Calculated properties

Q: What does DFT (r2SCAN) give for NbRhCoNi3 (R3m, No. 160) (remark: not the ground state)?
A: The mass per unit volume is 9.821 g cm⁻³, the nearest-neighbor distance averaged over all atoms is 2.452 Å, the a-axis lattice constant is 4.688 Å, the lattice parameter c is 11.48 Å, the mean bond length at the Ni site for 6-fold coordination is 2.344 Å and the mean bond length at the Co site for 6-fold coordination is 2.344 Å.

Task: estimate the DFT (PBEsol) result for FeAuF6 (R-3, No. 148).
Answer: net magnetization 0.4 μB per atom

Q: What does PET-OMat-S (machine-learned potential) give for V3CrB2 (Fmm2, No. 42) (remark: doubtful: the cell and its end members may not have kept one structure)?
A: The E_mix (ref. Cr2B and V2B, both I4/mcm) is -4.512 meV per atom.

Task: estimate the PBEsol+D3(BJ)-ATM result for magnesium hexafluorostannate (Fm-3m, No. 225).
Answer: static k value 5